Pt3Si in #12 by r2SCAN + spin-orbit coupling (remark: The undoped crystal's own electrons and holes change the coefficient by 10 μV/K or more up to 10²¹ per cm³ at 300 K, up to 10²¹ at 600 K and up to 10²¹ at 900 K, and the second set's often at heavier doping and lower temperature too. Those values hang on the overlap, and on giving electrons and holes the same relaxation time) => undoped Seebeck coefficient along the best-conducting direction at 300 K 0 uV/K, undoped Seebeck coefficient along the best-conducting direction at 600 K 0 uV/K, undoped Seebeck coefficient along the best-conducting direction at 900 K -7 uV/K, Seebeck coefficient S of the undoped material at 300 K along the axis of second-highest conductivity 10 uV/K, Seebeck coefficient S of the undoped material at 600 K along the axis of second-highest conductivity 18 uV/K, Seebeck coefficient S of the undoped material at 900 K along the axis of second-highest conductivity 17 uV/K